Calculated properties

## LuScB₂O₆ (space group R3̄), uniaxial strain ε = +0.5% along [0001]
HSE06 hybrid DFT results
lowest optical-branch frequency at the BZ center (negative for an imaginary mode): 135.2 cm⁻¹

## CaPb₂SnTe₄ (space group P2/m)
optPBE-vdW results
computed smallest direct gap: 0.759 eV

## MgTaRh₂ (space group Fm3̄m)
CHGNet 0.3.0 (machine-learned potential) results
remark: without LO-TO splitting
highest phonon wavenumber at q = 0 (without LO–TO splitting): 209 cm⁻¹

## C15 NbCr2 (space group Fd-3m), -0.8% uniaxial strain along [001]
MS-B86bl results
density of states within about 0.2 eV of the Fermi energy: 1.065 states/eV per atom
ΔE vs. the undeformed cell: 0.211 meV per atom
uniaxial tensile stress (negative in compression): -0.592 GPa